Computed values

- thortveitite-type scandium pyrogermanate, Si_Ge, sublattice concentration 1/6: HSE06 unit cell dimension a 6.525 Å, b 8.686 Å, cell parameter along the c axis 4.884 Å, mean dopant-site bond length (CN = 4) 1.636 Å, change in average atomic volume -1.426 %
- SnPtO4, V_O^{×} (next to 2 Pt and 1 Sn) in a sheet, 36 atoms/cell: MS-B86bl E_vac − E_CBM 5.41 eV
- FeBi2F8 (C2/m, no. 12): HISS (remark: doubtful) theoretical width of the largest electronic gap close to E_F 4.084 eV
- HfTi2Ru6Fe3C3 (C2/m, no. 12): PET-OMat-S (machine-learned potential) atomic volume 12.4 A^3/atom
- Sc8C2O (C2/m), neutral H interstitial, 33-atom cell, from the pure elements: PBEsol defect formation energy -1.02 eV
- RhPtPdSn (Pmmm), neutral Pd-on-Pt antisite, 32-atom cell: PBEsol DOS near E_F (about ±0.4 eV) 0.779 states/eV per atom
- CdZn2S3 (Imm2), (100) surface, 7.7 Å film: HSE06 ionisation energy 6.70 eV
- (11-20) Cs3RbNa2As2 surface (P3m1, no. 156), slab thickness = 8.1 Å: r2SCAN surface energy per unit area 0.28 J/m2
- Bi5SbS3Te6, neutral Bi-on-S antisite (site 2 of 3) in a sheet, 30-atom cell: r2SCAN+D3(BJ)-ATM (remark: doubtful) work function Φ 5.32 eV
- La2GeI2 (R-3m, no. 166), sheet, 1 ML: PBEsol+D3(BJ) ionisation energy 4.75 eV
- palmierite-type Ba3Nb2O8 (R-3m, no. 166): HSE06 theoretical width of the largest electronic gap close to E_F 6.215 eV, theoretical HOMO-LUMO energy gap ΔE_HL 6.215 eV
- La4Pd2Sn5 (C2/m, no. 12): PET-OMAD-S (machine-learned potential) lowest optical-branch frequency at the BZ center (negative for an imaginary mode) 57.49 1/cm